C9H9N5O3 (space group Cc) by r2SCAN+rVV10 → gap slope with pressure -157 meV/GPa, calculated gap slope with log volume 2.41 eV, calculated least direct gap slope with log volume 2.05 eV, hydrostatic bulk modulus 15.3 GPa
LiTlHg2S4 (space group I-42m) by r2SCAN+rVV10 → gap slope with pressure 23.2 meV/GPa, calculated gap slope with log volume -1.11 eV, calculated least direct gap slope with log volume -1.11 eV, hydrostatic bulk modulus 47.8 GPa
BaMoO3(SeO3) (space group P21/c) by DFT-r2SCAN → gap slope with pressure -14.2 meV/GPa, calculated gap slope with log volume 0.80 eV, calculated least direct gap slope with log volume 0.05 eV, hydrostatic bulk modulus 56.6 GPa
CuC4N10H10Cl2 (space group P-1) by r2SCAN+rVV10 → gap slope with pressure -86.8 meV/GPa, calculated gap slope with log volume 1.68 eV, calculated least direct gap slope with log volume 1.56 eV, hydrostatic bulk modulus 19.4 GPa
ScGaO3 (space group P63/mmc) by DFT-r2SCAN → gap slope with pressure 35.4 meV/GPa, calculated gap slope with log volume -7.21 eV, calculated least direct gap slope with log volume -7.78 eV, hydrostatic bulk modulus 203 GPa
ScTaIr2Sb2 (space group Pmn21) by DFT-r2SCAN → gap slope with pressure -3.1 meV/GPa, calculated gap slope with log volume 0.50 eV, calculated least direct gap slope with log volume -0.05 eV, hydrostatic bulk modulus 162 GPa
La2CuGaSe5 (space group Cmc21) by r2SCAN+rVV10 → gap slope with pressure -12.7 meV/GPa, calculated gap slope with log volume 0.70 eV, calculated least direct gap slope with log volume 0.70 eV, hydrostatic bulk modulus 55.1 GPa
trigonal GeSb4Te7 by r2SCAN+rVV10 → gap slope with pressure -155 meV/GPa, calculated gap slope with log volume 4.71 eV, calculated least direct gap slope with log volume 7.01 eV, hydrostatic bulk modulus 30.4 GPa
C6H9N3O5S (space group Cc) by r2SCAN+rVV10 → gap slope with pressure -56.8 meV/GPa, calculated gap slope with log volume 1.16 eV, calculated least direct gap slope with log volume 1.11 eV, hydrostatic bulk modulus 20.4 GPa
NiV2Te2O10 (space group P-1) by r2SCAN+U → gap slope with pressure -27.6 meV/GPa, calculated gap slope with log volume 1.80 eV, log moment slope with log volume 0.02, hydrostatic bulk modulus 65.3 GPa
Cu2FeInS4 (space group I-42m) by DFT-r2SCAN → gap slope with pressure -8.0 meV/GPa, calculated gap slope with log volume 0.63 eV, calculated least direct gap slope with log volume 0.82 eV, log moment slope with log volume 0.17, hydrostatic bulk modulus 79.5 GPa
PdC4N2H6Br2 (space group P21/c) by r2SCAN+rVV10 → gap slope with pressure 17.6 meV/GPa, calculated gap slope with log volume -0.20 eV, calculated least direct gap slope with log volume -0.24 eV, hydrostatic bulk modulus 11.5 GPa